RuMgLaBaO6 (space group R3, No. 146) was studied in DFT-r2SCAN, where its formation energy equals -2.7 eV per atom.